First-principles data

## Au1 Sb2 Tl5 (R3̄m, #166)
HSE06 results
calculated band gap: 0.00 eV

## Bi2 Cu1 Pd9 (P4/mmm, #123)
r2SCAN results
unscreened plasma energy of free electrons: 2.68 eV
plasmonic quality −ε1/ε2 at 633 nm: 0.28
sunlight absorbed by an opaque piece: 34 %
daylight through a 10 nm film: 16 %
width of hyperbolic range: 0.00 eV
mean interband ε2 from 800 to 2500 nm: 57

## Ac2RhBr (R-3m)
r2SCAN+rVV10 results
plasma frequency: 2.04 eV
rms Fermi velocity: 5.24 ×10⁵ m/s
resistivity times mean free path: 64.4 ×10⁻¹⁶ Ω m²
lowest plasma frequency: 0.70 eV
highest plasma frequency: 2.45 eV
resistivity times mean free path along best axis: 45.1 ×10⁻¹⁶ Ω m²

## Y2Ru2Ge (C2/c)
r2SCAN results
resistivity times mean free path along worst axis: 93.0 ×10⁻¹⁶ Ω m²